DFT results

| Compound | System | Functional | Remark | Result |
|---|---|---|---|---|
| the Σ31 (7-32)[11-2] symmetric tilt grain boundary in bcc Ta | - | PBEsol + SOC + Landauer transport | the same calculation in r2SCAN missed its lab check | RA 0.615 fΩ m²; mean electron reflection probability 52.2 %; Landauer conductance per unit area 0.8491 ×10¹⁵ S/m² |
| asymmetric 52.2° grain boundary (5 -11 3)/(-5 -9 7) (Σ31) in fluorite NiSi2 | - | LAK + Landauer transport | the same calculation in r2SCAN missed its lab check on pure metals' clean boundaries | RA 4.19 fΩ m²; mean electron reflection probability for incidence from the (5 -11 3) grain 68.5 %; mean electron reflection probability for incidence from the (-5 -9 7) grain 69.6 %; Landauer conductance per unit area 0.1648 ×10¹⁵ S/m² |
| Σ97 (940)[001] symmetric tilt grain boundary in fcc Cu | - | PBEsol + Landauer transport | the same calculation in r2SCAN missed its lab check | RA 0.147 fΩ m²; mean electron reflection probability 14.6 %; Landauer conductance per unit area 0.9890 ×10¹⁵ S/m² |
| asymmetric 21.8° grain boundary (1 -5 3)/(1 -17 5) (Σ21) in bcc W | - | r2SCAN + Landauer transport | this method missed its lab check | RA 1.35 fΩ m²; mean electron reflection probability for incidence from the (1 -5 3) grain 52.5 %; mean electron reflection probability for incidence from the (1 -17 5) grain 54.5 %; Landauer conductance per unit area 0.3967 ×10¹⁵ S/m² |
| Mo/MoO3/Mo sandwich with bcc (110) leads and ~7 Å of melt-quenched MoO3 | energetically most favorable of 3 small supercell samples, bottom-to-top layer order, in-plane alignment with close-packed rows parallel | PBEsol + Landauer transport | the same calculation in r2SCAN missed its lab check on sharp joins of pure metals; a learned potential made the glass; the film has reacted with the leads; its magnetic state is unsure | RA 5.95 fΩ m²; mean electron reflection probability 87.7 %; Landauer conductance per unit area 0.1473 ×10¹⁵ S/m² |
| interface between fcc Rh(111) and MoSi2(110) (space group C11b) | bottom-to-top order, commensurate at 3:1 surface unit cells, ≤1.6% strain, close-packed directions aligned | LAK + Landauer transport | the same calculation in r2SCAN missed its lab check on sharp joins of pure metals; an idealized interface; sensitive to the cell, as the crystal has few channels | RA 13.8 fΩ m²; ⟨R⟩ for electrons impinging from the bottom Rh lead 97.6 %; mean electron reflection probability, upper MoSi2 side 49.6 %; Landauer conductance per unit area 0.05338 ×10¹⁵ S/m² |
| the Σ17 (530)[001] symmetric tilt grain boundary in CsCl-type IrAl | - | PBEsol + Landauer transport | the same calculation in r2SCAN missed its lab check on pure metals' clean boundaries | RA 8.17 fΩ m²; mean electron reflection probability 72.8 %; Landauer conductance per unit area 0.08910 ×10¹⁵ S/m² |
| Ru substituting for Al at the asymmetric 35.4° grain boundary (1 -4 1)/(-11 -4 5) (Σ27) in CsCl-type RuAl | lowest arrangement found, 1.77 antisite atoms per nm² | PBEsol + Landauer transport | the same calculation in r2SCAN missed its lab check on pure metals' clean boundaries; without spin, though a magnetic state lies lower | RA 1.76 fΩ m²; mean electron reflection probability for incidence from the (1 -4 1) grain 69.7 %; mean electron reflection probability for incidence from the (-11 -4 5) grain 70.6 %; Landauer conductance per unit area 0.3992 ×10¹⁵ S/m² |
| Σ19 (32-50)[0001] symmetric tilt grain boundary in hcp Hf | - | LAK + Landauer transport | the same calculation in r2SCAN missed its lab check; may depend on the cell's size | RA 1.67 fΩ m²; mean electron reflection probability 46.0 %; Landauer conductance per unit area 0.2758 ×10¹⁵ S/m² |
| (112)/[1-10] STGB in C11b WSi2 | - | PBEsol + Landauer transport | the same calculation in r2SCAN missed its lab check on pure metals' clean boundaries; sensitive to the cell, as the crystal has few channels | RA 10.1 fΩ m²; mean electron reflection probability 61.6 %; Landauer conductance per unit area 0.06090 ×10¹⁵ S/m² |
| Ti(0001)/Al(111) interface (hcp/fcc) | bottom-to-top order, ≤2% strain, close-packed directions aligned | r2SCAN + Landauer transport | this method missed its lab check; an idealized interface | RA 3.39 fΩ m²; ⟨R⟩ for electrons impinging from the bottom Ti lead 67.9 %; mean electron reflectivity seen from the upper Al 83.4 %; Landauer conductance per unit area 0.2230 ×10¹⁵ S/m² |
| fcc Ir(111) / ~5 Å melt-quenched TiN / fcc Ir(111) junction | selected as lowest-energy of 3 small samples, stacking from the bottom, close-packed rows parallel, aligned leads | r2SCAN + Landauer transport | this method missed its lab check on sharp joins of pure metals; a learned potential made the glass; the film has reacted with the leads | RA 3.44 fΩ m²; mean electron reflection probability 86.8 %; Landauer conductance per unit area 0.2522 ×10¹⁵ S/m² |